DFT results

diamond cubic elemental silicon (space group #227), Re at an interstitial site, charge 0, spin 1/2, about D2 symmetry, nucleus: Si with 4 Si at 2.32 to 2.39 Å and 1 Re at 2.45 Å, 2.45 Å from the atom with the most spin, mean of 4 alike
functional: DFT-HSE06
remark: sensitive to the k-mesh
net spin on the atom (in its Voronoi cell): 0.082 electrons
net s spin on the atom (in its PAW sphere): 0.002 electrons
net p spin on the atom (in its PAW sphere): 0.028 electrons
net d spin on the atom (in its PAW sphere): 0.001 electrons